First-principles data

At the RPBE//r²SCAN+rVV10 level, the etch step (*Si)2SnF2 → the surface without it + SnF2(g) (SnF2 leaving; once the site has reacted with 1 F2; Sn in place of the reacting Si atom) on fluorine-passivated Si(100)-2×1 surface with one fluorine atom on each dimer atom (cell area 1.18 nm²) (remark: not checked against measurements; the product is barely a minimum) shows a reaction energy (to the adsorbed products, before desorption) of 0.52 eV.
At the r²SCAN level, a Cl interstitial defect in tetragonal NbAl3 (I4/mmm) (alternative low-energy configuration, Cl coordinated to 3 Al and 2 Nb, 1.35 Å from the closest Al site of the defect-free lattice) (remark: rough, from a coarse k-mesh) shows a relaxation volume of 26.5 Å³.
According to ωB97M-V//ωB97X-D3(BJ), the post-reactive complex in the gas-phase reaction of Ir(OH)2F4 with H2O to give Ir(OH)3F3 and HF (S = 3/2) (remark: not checked against measurements; strong spin-orbit coupling is left out) has an enthalpy at 298 K relative to the separated reactants of -60.6 kJ/mol.
At the PBE0-D3(BJ)/SMD//B3LYP-D4 level, the reaction of the OH⁻ anion with SiF3–OSiH3 (model compound for SiO2) that cleaves the Si–O linkage in water (4 added explicit waters, c(etchant) = 1 mol/L, along the associative path) (remark: this method missed its lab check) shows a Gibbs energy barrier at 25 °C (largest rise from the reactants or any minimum reached first) of 64.0 kJ/mol and a log10 of the Eyring rate per bond in s⁻¹ (25 °C, 1 mol/L of etchant) of 1.6.